{"formula": "monoclinic Ti3SSe5", "sg": "Cm, monoclinic", "case": "constrained to the Sn3SSe5 lattice", "xc": "MGGAC", "calculated band gap [eV]": 0.5}